DFT results

At the DFT-r2SCAN level, Ga₆Sr (P4/nbm) (remark: doubtful; without LO-TO splitting) shows a highest Γ-point phonon frequency of 266 1/cm. According to PET-OMat-S (machine-learned potential), AgAuZr₂ (P4/mmm) (remark: without LO-TO splitting) has a highest Γ-point phonon frequency of 153 1/cm. According to DFT-PBEsol, Bi₂Co₂TaSc (Pmn2₁) (remark: without LO-TO splitting) has a highest Γ-point phonon frequency of 269 1/cm. According to MACE-MPA-0 (machine-learned potential), Ga₄BP₄Sb (R3m) (remark: without LO-TO splitting) has a highest Γ-point phonon frequency of 462 1/cm. At the PET-OMat-S (machine-learned potential) level, Cu₂Ti (P6/mmm) (remark: without LO-TO splitting) shows a highest Γ-point phonon frequency of 236 1/cm. At the MACE-MPA-0 (machine-learned potential) level, Al₄Ni₂Co (R-3m) (remark: without LO-TO splitting) shows a highest Γ-point phonon frequency of 342 1/cm. According to SevenNet-0 (machine-learned potential), Pd₄RhSc₅ (P4/mmm) (remark: without LO-TO splitting) has a highest Γ-point phonon frequency of 195 1/cm. At the EAM (force field) level, Al₃Cu₃Ni₂ (P-62m) (remark: without LO-TO splitting) shows a highest Γ-point phonon frequency of 318 1/cm.